Ti2VTeSe4 [P3] by r²SCAN+rVV10 -> volume per atom 22 Å^3/atom
hexagonal K₂MoCrAs₂ [P6̄] by r2SCAN -> volume per atom 28 Å^3/atom
monoclinic Rb₂ZnSb₂Te₅ [C2/m] by HSEsol -> enthalpy of formation -0.6 eV atom⁻¹
(123̄2)-oriented rhombohedral ordered TlSbTe₀.₂₅S₁.₇₅ surface [R3m] by r²SCAN+rVV10 -> surface energy γ 0.3 J/m²
(11̄0)-oriented triclinic Lu₃CuO₆ surface [P1̄] by r²SCAN+U -> surface energy γ 1.0 J/m²
Ta2ReOs [Fm-3m] by r2SCAN -> B_0 305 GPa
monoclinic Mg₃RuO₅ [C2/c] by r2SCAN -> enthalpy of formation -2.3 eV atom⁻¹
triclinic Sr₄Ca₄Ti₃Ge₅O₂₄ [P1] by HSE06 -> calculated band gap E_g 4.4 eV